Calculated properties

compound & system & method & remark & result \\
\hline
α-cristobalite SiO2(101) with 4.9 single silanols per nm² & reaction La-O-H* + SiH(NMe2)3 → La-O-SiH(NMe2)2* + HNMe2 (next cycle's ligand exchange; following O-H* + LaCp3 → O-La(C5H5)2* + CpH and then O-La(C5H5)2* + H2O → O-La(C5H5)(OH)* + CpH and then O-La(C5H5)(OH)* + H2O → O-La(OH)2* + CpH; the grafted La is bonded to two O and two OH of the surface), 1.63 nm² cell & r2SCAN+rVV10 & not checked against measurements; the reference surface relaxed to a lower form; the starting fragment isn't quite the equation's & reactant adsorption energy (negative if bound) -1.46 eV; ΔE$_{rxn}$ (separated reactants → separated products) -0.93 eV \\
Si$_{0.5}$Ge$_{0.5}$(100)-(2×1), with one Cl on each dimer atom & etch step Cl2(g) → Cl (held as an anion, near the surface but with no covalent bond to it) + Cl (on its neighbour Si and a further Ge), with the surface's Si-Ge parted (the first reaction of Cl2 near the Si-Si back bond of (*Ge)(*Si)SiCl2; once the site has reacted with 1 Cl2), 1.22 nm² surface cell & RPBE//r2SCAN+rVV10 & not checked against measurements; includes the strain of a crowded layer; one random arrangement of the alloy & adsorption energy before reaction (negative if bound) 0.14 eV; product energy with respect to the separated reactants 1.22 eV \\
NH$_2$/NH-terminated β-Si$_3$N$_4$(0001) (6.0 and 6.0 nm⁻², respectively) & reaction N-SiMe(NMe2)2* + NH3 → N-SiMe(NH2)(NMe2)* + HNMe2 (co-reactant's ligand exchange; following N-H* + SiMe(NMe2)3 → N-SiMe(NMe2)2* + HNMe2; the grafted Si is bonded to one NH of the surface), 1.50 nm² supercell & r2SCAN+rVV10 & not checked against measurements & reactant adsorption energy (negative if bound) -0.44 eV; ΔE$_{rxn}$ (separated reactants → separated products) 0.04 eV; energy change on going from infinitely separated reactants to surface-bound products, before any desorb -0.32 eV; desorption energy E$_{des}$ of the gaseous product 0.37 eV \\
dimerized Si(100)-(2×1), θ(H) = 1 ML, one H on every dimer atom & reaction Si-H* + Mn(EtCp)2 → Si-Mn(EtCp)* + EtCpH (ligand exchange on a hydrogen-ended surface), 1.18 nm² surface cell & RPBE//r2SCAN+rVV10 & not checked against measurements; the gas's spin state is unsure & adsorption energy before reaction (negative if bound) -0.38 eV; ΔE$_{rxn}$ from the separated reactants to the separated products 0.12 eV \\
(111) surface of germanium with one H atop every top-layer Ge atom & etch step (*Ge)GeBr3 + Br2(g) → *GeBr + GeBr4(g) (Br2 breaking the last Ge-Ge back bond; once the site has reacted with 2 HBr), 1.25 nm² surface cell & rev-vdW-DF2//r2SCAN+rVV10 & not checked against measurements & adsorption energy before reaction (negative if bound) -0.49 eV; ΔE$_{rxn}$ (separated reactants → separated products) -1.59 eV \\
five-coordinate site of α-AlF$_3$(01-12) & ligand transfer F* + Zn(C2H5)2 → C2H5* + ZnF(C2H5), which hands C2H5 to a top Al atom (originally bonded to 5 F), 1.92 nm² surface cell & rev-vdW-DF2//r2SCAN+rVV10 & not checked against measurements & adsorption energy before reaction (negative if bound) -0.98 eV; E(adsorbed products) − E(separated reactants) -0.36 eV; net reaction energy including product desorption, relative to the separated reactants, for the lowest-energy surface form found 1.26 eV \\
hydroxylated α-Al$_2$O$_3$(0001), with 15.3 bridging OH per nm² & reaction O-H* + Al(iPr)3 → O-Al(iPr)2* + C3H8 (first ligand exchange), 1.37 nm² supercell & RPBE//r2SCAN+rVV10 & not checked against measurements & reactant adsorption energy (negative if bound) 0.57 eV; ΔE$_{rxn}$ (separated reactants → separated products) -1.58 eV; ΔE$_{rxn}$ (separated reactants → separated products, best site found) -1.61 eV; energy change on going from infinitely separated reactants to surface-bound products, before any desorb -1.32 eV; desorption energy E$_{des}$ of the gaseous product -0.25 eV \\
surface-fluorinated bixbyite In$_2$O$_3$(111) (F coverage: 3.4 atoms/nm²) & ligand transfer F* + SOCl2 → Cl* + SOFCl, which hands Cl to a top In atom (originally bonded to 3 O and 3 F), 1.78 nm² surface cell & rev-vdW-DF2//r2SCAN+rVV10 & not checked against measurements; the reagent may bind far more strongly at the surface's O & adsorption energy before reaction (negative if bound) -0.72 eV \\